Calculated properties

We ran r²SCAN on A7 antimony (-1% [11̄00] uniaxial strain) and found that its isotropically averaged Drude plasma energy is 2.332 eV and its (ρλ)_avg over directions is 89.58 10⁻¹⁶ Ω m².